LaMnAl6 (P4/mmm), spins alternating (001) planes by PBEsol → atomic volume 19.0 Å³ per atom
MnNi10 (C2/m), +2.4% strain applied along the [010] axis by vdW-DF2 → magnetic moment per atom 0.78 μ_B/atom
Pd2PtNi9 (P4/mmm) by r2SCAN+rVV10 → magnetic moment per atom 0.68 μ_B/atom
Sr4WSnO8 (P4/mmm) by mBEEF → calculated bandgap 0.00 eV
Fe4IrMnSi2 (P-4m2) by PBEsol → atomic volume 11.2 Å³ per atom
Ti2STe3 (Pm) by HSE06 (remark: doubtful: it includes the strain energy of another functional's geometry) → formation enthalpy -0.98 eV per atom
FeIn2SnO6 (R3) by r2SCAN → ρ 6.835 g/cm^3, average nearest-neighbor distance 2.072 Å, cell parameter a 5.419 Å, cell length c 14.34 Å
ordered Ge0.875Si0.125 (P-43m) by LDA → B0 76 GPa